Computed values

When a substitutional yttrium impurity at the hafnium site (3-fold site) in AsBiHf₄P₂ (space group P-6m2) (1 in 16) is calculated with r2SCAN+SOC, the mean density of states in a window of roughly ±0.4 eV centred on EF is 0.313 states/eV per atom.

When tetragonal O₃PbTi (space group P4mm) is calculated with QSGW, the energy at which optical absorption first reaches 10 per micrometre is 5.672 eV, the reflectance (589 nm) is 15.17 %, the refractive index n (λ = 589 nm) is 2.276, the extinction coefficient κ (λ = 589 nm) is 0.000, the refractive index n (λ = 193 nm) is 3.259 and the extinction coefficient κ (λ = 193 nm) is 0.898. In experiments on it, the refractive index is 2.6977 (at 589 nm).

We ran SCAN on Hf2TaZr3GaBi2 (space group Amm2) (remark: doubtful: the reference from which the result counts may be unsound) and found that its formation energy referenced to the P-62m phases of Hf₃Zr₃GaBi₂ and Ta₃Zr₃GaBi₂ is -4.084 meV/atom.

We ran r2SCAN on a substitutional selenium impurity at the oxygen site (site 1 of 14) in La₂O₇Si₂ (space group P1) (1 in 28) (remark: doubtful: the cell isn't fully relaxed) and found that its substitution energy E_sub is 4.35 eV.

When a neutral Ag vacancy in AgCu7 (space group P2/m) (32-atom cell, Cu-rich) is calculated with HSE06 (remark: doubtful: it includes the strain energy of another functional's geometry), the defect formation enthalpy ΔHf is 0.72 eV.

When BaPdO3 (space group C2/m) is calculated with HSEsol (remark: doubtful), the electron effective mass m* is 1.05 mₑ.

We ran HSE06 on a substitutional carbon impurity at the boron site in BMg₂ (space group P-3m1) (1 in 18) and found that its mean density of states in a window of roughly ±0.4 eV centred on EF is 0.254 states/eV per atom.

We ran r2SCAN+D3(BJ) on Bi substituting for Te in Ga2S2Te (space group I41md) (1 in 8) and found that its substitution energy E_sub is 1.24 eV.

When Ca5Li (space group P-1) is calculated with HISS (remark: doubtful), the mean density of states in a window of roughly ±0.4 eV centred on EF is 0.829 states/eV per atom.

We ran HSE06 on B substituting for Ga (site 1 of 2) in In2GaSb3 (space group P3m1) (1 in 8) (remark: doubtful: it includes the strain energy of another functional's geometry) and found that its substitution energy E_sub is 2.65 eV.

When a substitutional nitrogen impurity at the oxygen site (site 1 of 3) in CaO₄Se (space group Cmce) (1 in 16) is calculated with HSE06, the calculated width of the largest electronic gap close to EF is 2.813 eV, the calculated E_LUMO − E_HOMO is 2.813 eV, the net spin magnetisation per cell is 1 μ_B and the largest single-site spin moment (m_max) is 0.634 μ_B.

We ran BEEF-vdW on a substitutional hafnium impurity at the titanium site (13-fold site) in IrTi₄Zr (space group C2/m) (1 in 24) and found that its mean density of states in a window of roughly ±0.4 eV centred on EF is 1.193 states/eV per atom.

We ran HSE06 on the (001) facet of Al₃Ca₂Ir₂ (space group C2/m) (12.8 Å film) (remark: doubtful: it includes the strain energy of another functional's geometry) and found that its surface formation energy is 1.28 J m-2.

We ran r2SCAN+SOC on the (101) facet of ordered TaW₀.₈Mo₀.₂ (space group P4/mmm) (12.6 Å film) (remark: doubtful: it includes the strain energy of another functional's geometry) and found that its surface formation energy is 3.60 J m-2.

When a sheet of CoTeMoO6 is calculated with r2SCAN, the E_vac − E_CBM is 4.84 eV.

We ran PBEsol on the (11-20) facet of Al₃CuNi (space group R3m) (6.9 Å film) and found that its surface formation energy is 1.48 J m-2.